Compound	Space group	Case	Method	Remark	Result
grain boundary diffusion of O in bcc Ta along the Σ3(111)[1-10] symmetric tilt boundary	-	-	RPBE	the same calculation in r2SCAN missed its lab check	energy of the substitutional O above the most stable state of O there 0.46 eV; energy of the interstitial O above the most stable state of O there 0.00 eV
ordered Ga0.5Al0.5Sb	P-4m2	Ag at the Al position, chemically ordered alloy	DD-RSH-CAM	-	highest stable charge 0.00 e; lowest stable charge -2 e
CTa	Fm-3m	freestanding [100]-oriented nanowire, 0.44 nm in diameter,, 6-atom Ta3C3 repeat unit	r²SCAN	another spin state competes	density of states at the Fermi level 0.396 states/(eV atom)
Ru	P6_3/mmc	random substitution of ruthenium by platinum, 3.1 for every 100 atomic sites of the perfect crystal	r2SCAN on PBEsol geometries	-	density of states at the Fermi level 0.86 states/(eV atom)
slab model of the tetragonal Hf0.5Zr0.5O2 (101) surface (P42/nmc, free-standing, 6 cation layers)	-	indexed on a 3.6 × 3.6 × 5.2 Å cell, Hf and Zr in alternate planes, bare, doped with 1 Ce for Hf per 45 Å² cell, dopants in the second cation layer	r2SCAN+rVV10	not checked against measurements	solution energy (taking up fluorite CeO2 and giving off monoclinic HfO2) 0.347 eV per Ce; change on doping in the vacuum-level step (face near the dopants minus far face) -0.03 eV
bixbyite In2O3	Ia-3	Ti on In's site next to interstitial O, charge -1, C1 symmetry, local vibrational mode: the 3rd highest of 4	HSE06 at r2SCAN's lattice	its lab check passed, but had no case like this	harmonic wavenumber 687 cm-1
β-N4Si3	-	complex formed by Ge at the Si position and Ge at the Si position, charge -1, spin 1/2, about C1 symmetry, nucleus: N with 2 Si at 1.65 to 1.68 Å and 1 Ge at 1.91 Å, 1.91 Å from the atom with the most spin	HSE06	this charge is never the stable one	isotropic ¹⁴N hyperfine coupling a 86.6 MHz; axial ¹⁴N hyperfine coupling b (A∥ = a + 2b) 7.03 MHz; quadrupole coupling eQVzz/h of ¹⁴N -1.88 MHz; field-gradient asymmetry η 0.20; net spin on the atom (in its Voronoi cell) 0.162 electrons; net s spin on the atom (in its PAW sphere) 0.028 electrons
fluorinated wurtzite ZnO(0001), with 5.6 bridging F per nm²	-	recoil ejection of ZnF from the surface, kick along the outward surface normal applied to ZnF as a unit, bridging ligands included, 3 Zn-O, 1 Zn-F and 2 F-Zn surface bonds, Zn 1.10 Å beneath the topmost atom, 1.08 nm² supercell, T = 0 K	r²SCAN	-	mean Bader charge of the F bonded to it (before the kick) -0.78 e; mean Bader charge of the O bonded to it (before the kick) -1.25 e; mean Bader charge of the Zn bonded to it (before the kick) 1.33 e
antipolar o-phase of Hf0.5Zr0.5O2 with space group P 2_1/b 2_1/c 2_1/a (Pbca)	-	coherent with the (101) plane of the polar phase at -2% biaxial strain, in its own most stable orientation, one SQS supercell (Hf16Zr16O64)	HSE06 on r2SCAN+rVV10 geometries	not checked against measurements	calculated band gap 5.69 eV
N2OSi2	Cmc2_1	sinoite, c < b < a, (100) plane sheared along [001], other stress components allowed to relax	RPBE	-	true shear stress (at 1.4% shear strain) 0.85 GPa; true shear stress (at 3.5% shear strain) 2.12 GPa; true shear stress (at 7% shear strain) 4.23 GPa; true shear stress (at 10.5% shear strain) 6.36 GPa; true shear stress (at 14% shear strain) 8.49 GPa; true shear stress (at 17.5% shear strain) 10.6 GPa
breaking of the Y-O bond in a cluster model of Y2O3, YF2(H2O)-OY(OH)2(H2O), on reaction with H3PO4 in the aqueous phase	-	microsolvated by 3 extra waters, 1 mol/L etchant, metal binds the entering ligand first	PBE0-D3(BJ)/SMD//B3LYP-D4	this method missed its lab check; the change with temperature is unreliable; rough, as its top isn't a saddle; the metal has fewer neighbors than in many solids, so may react far more easily than its film; the metal may hold too few waters; ωB97M-V's barriers on metals are below measured ones; forms with a further bridge, which can be much lower, were left out	log10 of the Eyring rate per bond in s⁻¹ (80 °C, 1 mol/L of etchant) 8.1; log10 of the Eyring rate per bond in s⁻¹ (160 °C, 1 mol/L of etchant) 8.8
Si(111), with one H on each top Si atom, then modified (added HF: 0.9 per nm²)	-	recoil ejection of H from the surface, kick along the outward normal to the H atom, which has 1 H-Si bond to the surface and lies 0.69 Å below the highest atom, 1.15 nm² cell at 0 K	PBEsol on r2SCAN geometries	the same calculation in r2SCAN missed its lab check on differences between elements' cohesive energies	frozen-atom removal energy (to take neutral H far away with every atom frozen) 3.48 eV
bond scission of adsorbed SiH2(CH3)2 that gives SiH(CH3)2* and H* on cobalt (0001)	-	-	rev-vdW-DF2	this method missed its lab check; it probably has a faster way to split; no saddle was found on the path; further bonds break past the saddle	energy of the proposed path's top above the adsorbed reactant 0.00 eV; energy of the proposed path's top relative to the gas-phase reactant -0.29 eV
zinc-blende BN	-	complex formed by Si at the B position and Be at the B position, charge 0, Cs symmetry, atom: the defect's Be, with 4 N as neighbours	r²SCAN	-	on-site force constant (stiffest axis, with all other atoms held) 25.7 eV/Å²; on-site force constant (middle axis, with all other atoms held) 22.9 eV/Å²; on-site force constant (softest axis, with all other atoms held) 21.7 eV/Å²
monoclinic O2Zr	-	As at the O position, 3-fold Zr-coordinated O site, mean distance 2.09 Å, total magnetic moment 0 μB for q = +3 and 1 μB for q = +2, metastable configuration for q = +3	r2SCAN + one-dimensional multiphonon theory with HSE06 coupling	it has rearranged away from the named sites; one charge is never the lowest (negative U); the host also self-traps holes; the repulsion is overstated; such values missed their lab check badly, and real capture can be far faster	direct multiphonon capture cross-section at 300 K (hole capture at charge +2) 3.4e-21 cm²
Al7BN8	Cm	Ni on Al's site, an ordered alloy, on the 4b site with 4 N neighbours at a mean 1.90 Å	DD-RSH-CAM	this method missed its lab check on levels	zero phonon line (electron capture at charge 0) 4.00 eV; relaxation energy (electron capture at charge 0) 1.05 eV; mean phonon energy (electron capture at charge 0) 83 meV; lower bound on the Huang Rhys factor (electron capture at charge 0) 12.8; classical barrier to nonradiative capture (electron capture at charge 0) 2.06 eV; emission peak if radiative (electron capture at charge 0) 2.95 eV